Computed values

- Ir8Zr in I4/mmm: LDA (remark: doubtful: it includes the strain energy of another functional's geometry) formation energy from the elements -0.22 eV per atom
- FePt3Ni8 in P2/m, -1.5% biaxial strain in the (100) plane: GGA-PBEsol net spin moment 0.74 μ_B/atom
- ordered Al0.5In0.5N in P21/m: vdW-DF-C09 electronic DOS in a window of about ±0.2 eV centered on the Fermi energy 0.201 states/eV per atom
- CoSmY in Immm: MACE-MPA-0 (machine-learned potential) volume 25.2 Å3/atom
- Al2Np in Fd-3m: HSEsol electronic DOS in a window of about ±0.2 eV centered on the Fermi energy 0.417 states/eV per atom, spin polarisation of the electronic states near the Fermi level 6.91 %, maximum site-projected spin moment 3.861 μ_B [lab value: ordered moment = 1.5 μB (cubic Laves phase (MgCu2 type), for Np, neutron diffraction or Mössbauer)]
- RbCuInF6 in P-31m: HSE (remark: doubtful: the run may have ended in a false, metastable or unconverged electronic or spin state) calculated energy band gap 0.00 eV
- Cu5SbSc in P4/mmm: GGA-PBEsol volume 15.4 Å3/atom
- Zr2BiSb3 in Fmm2: GGA-PBEsol volume 24.1 Å3/atom